Simulation summary

DFT-r2SCAN run on BaTaN2 [R-3m] finished: mass density = 9.952 g/cc, average nearest-neighbor distance ⟨d_NN⟩ = 2.326 Å, unit-cell edge length a = 3.251 Å, c = 18.94 Å, average nearest-neighbor distance at the 6-coordinate Ba site = 2.792 Å
DFT-r2SCAN run on CaLiPb [I4/mmm] finished: mass density = 5.200 g/cc, average nearest-neighbor distance ⟨d_NN⟩ = 3.002 Å, unit-cell edge length a = 4.681 Å, c = 14.82 Å, average nearest-neighbor distance at the 9-coordinate Pb site = 3.146 Å
DFT-PBEsol run on P2Se5 [Fdd2] finished: mass density = 3.203 g/cc, average nearest-neighbor distance ⟨d_NN⟩ = 2.293 Å, unit-cell edge length a = 11.09 Å, length of lattice vector b = 28.60 Å, c = 5.973 Å, average nearest-neighbor distance at the 3-coordinate P site = 2.288 Å
DFT-r2SCAN run on TaCuNi [P6_3/mmc] finished: mass density = 12.58 g/cc, average nearest-neighbor distance ⟨d_NN⟩ = 2.488 Å, unit-cell edge length a = 4.257 Å, c = 5.098 Å, average nearest-neighbor distance at the 14-coordinate Cu site = 2.737 Å